Crystal, Space group, System, Theory, Remark, Result
amorphous indium gallium zinc oxide with an atomic ratio of In:Ga:Zn = 1:2:1, -, "In atom (with a share of the trapped electrons; neighbours O at 2.21, 2.26 and 2.31 Å; nearest metal Zn at 2.75 Å; 1.64 Å from the defect) at an O vacancy holding one H (charge -1; as H on metal; the missing O was bonded to 1 In, 1 Ga and 1 Zn; nearest metals In at 1.6 Å, Zn at 1.9 Å, Ga at 2.1 Å, Ga at 3.1 Å and Ga at 3.3 Å)", LAK ΔSCF on r²SCAN geometries, "not checked against measurements; a learned potential made the glass; it may ionize in a larger cell; metals trap two of the electrons, and in HSE06 such forms are almost never as stable as charge +1; includes a lasting rearrangement of the glass; without the cell's charged background, about 0.2 eV higher per unit of positive charge", core-electron binding energy shift ΔCEBE of In 3d from the In mean in the defect-free film -0.58 eV
Ga vacancy with added 2 H near the interface of SiO2 on the polar faces of GaN, -, "3.3 Å into the GaN from interface 1, the Ga face, (0001), of GaN against SiO2", DFT-HSE06, one site in one model; the defect moves or rebonds away from this site; a broken-symmetry spin state; not checked against measurements, "energy gained on binding 2 isolated hydrogen atoms, Fermi level at the VBM of GaN 7.51 eV"
amorphous In-Ga-O with In:Ga = 2:1, -, "In atom (bonded to 6 O at 2.09 to 2.58 Å), defect-free, quenched sample 6", DFT-r2SCAN, "such values missed their lab check, which had only other elements; a learned potential made the glass", C_Q (e²qQ/h) of ¹¹⁵In 249 MHz; quadrupole asymmetry parameter η 0.76
amorphous In-Zn-O with In:Zn = 5:1, -, "In atom (bonded to 5 O; 3.94 Å from the defect) at an O vacancy (charge +2; the missing O was bonded to 4 In; nearest metals In at 2.1 Å, In at 2.4 Å, In at 2.6 Å, In at 3.1 Å and In at 3.1 Å)", DFT-r2SCAN, "not checked against measurements; a learned potential made the glass; without the cell's charged background, about 0.2 eV higher per unit of positive charge; with the core hole its sign may differ", "ΔEB(In 1s, initial state) with respect to the pristine-film In average 0.27 eV; initial-state In 1s core-level shift (CLS) from the same atom's binding energy in the pristine structure 0.26 eV"
SiC, P63mc, "recoiling Si atom, 4H polytype, on one of the polytype's inequivalent sites, bonded to 4 C, 192-atom cell at 0 K, kicked about 3° off [0001], 3° from pointing at a bonded neighbour, on a line that passes 0.1 Å from the C atom 1.9 Å ahead, one trajectory after a recoil of 61.6 eV", r²SCAN molecular dynamics, -, PKA displacement at t = 36.92 fs 2.18 Å; PKA displacement at t = 56.14 fs 2.27 Å; PKA displacement at t = 82.6 fs 2.44 Å; PKA displacement at t = 123.22 fs 1.69 Å; PKA displacement at t = 183.95 fs 1.25 Å; PKA displacement at t = 276.5 fs 1.94 Å
PtF3 adsorbate on the Si-terminated (011) surface of PtSi (axis setting b < a < c) precovered with 12.7 Pt atoms per nm², -, 1.58 nm² cell, rev-vdW-DF2, the surface itself rearranges; a bond is so stretched that an adsorbate may be little more than its pieces; the layer rearranges into a lower form than its reference; an adsorbed state may be short-lived; the layer has a lower arrangement that the search missed; the layer is metastable, total net Bader charge summed over the adsorbate atoms -1.03 e; change in surface work function after adsorption 0.58 eV; highest-frequency harmonic mode of the adsorbate 550 cm-1
Ni, Fm-3m, "free-standing 0.49 nm thick (110) film, 4 atomic layers, 300 K, current along [001]", r²SCAN on rescaled PBEsol geometries, not checked against measurements, "ballistic conductance per unit width G/W 8.39 G₀/nm; specific ballistic conductance Gb/A 1.32 ×10¹⁵ S/m²; conductance per unit cross section relative to bulk in the ballistic limit 0.786; relative conductivity σ/σ_bulk (constant-τ approximation, same τ for both) 0.814; G↑/(G↑ + G↓) in the ballistic limit (↑ = majority spin) 42 %"
alpha-GeSe, Pnma, Hf on Ge's site, DD-RSH-CAM, "spin-orbit coupling matters here, and is left out; a less sure level; less sure for a partly filled d or f shell", donor level (1+/0) below Ec 0.19 eV
N5Ta4, I4/m, "fluorine interstitial, most stable site, F next to 6 N and 3 Ta, F taken from HF with release of H2", RPBE on rescaled r²SCAN geometries, not checked against measurements, dissolution energy neglecting zero-point vibrations 3.48 eV; solution energy with zero-point vibrational energy (ZPVE) evaluated at the r2SCAN level 3.44 eV
sapphire (Al2O3), -, "nitrogen-for-oxygen substitution paired with a zinc-for-aluminum substitution, charge +1, spin 1/2, about C1 symmetry, nucleus: Al with 5 O at 1.86 to 1.96 Å and 1 N at 2.03 Å, 2.03 Å from the atom with the most spin", DFT-HSE06, this charge is never the stable one, ²⁷Al nuclear quadrupole coupling constant (NQCC) 3.51 MHz; η 0.55; ∫(ρ↑ − ρ↓) dV over the atom's Voronoi cell -0.004 electrons; Ns↑ − Ns↓ in the atom's PAW sphere -0.002 electrons; l = 1 component of the spin population in the atom's PAW sphere -0.003 electrons
Ge•(Si₂Ge) dangling bond near the relaxed Si0.5Ge0.5(001)/SiO2 boundary, -, "0.9 Å into the Si0.5Ge0.5 from interface 1, total charge 0, reaction: Ge• + H2S → Ge-SH + H", HISS, "one path at one site in one model; the released atom ends up bonded, not free; r2SCAN's zero-point terms may not suit the hybrids; not checked against measurements", "TS energy referenced to the separated reactants, neutral dangling bond and gas-phase H2S 1.30 eV"
interstitially incorporated O close to where the SiO2 film meets the Si(001) substrate in model 2, -, "5.7 Å into the amorphous SiO2 from interface 2, bonded to 1 O + 1 Si at charge 0, bonded to 2 Si at charge -2, Fermi level at the VBM of Si, against O2 molecules", HISS, one site in one model; not checked against measurements, formation energy (q = 0) 1.58 eV; formation energy (q = -1) 2.77 eV; formation energy (q = -2) 3.48 eV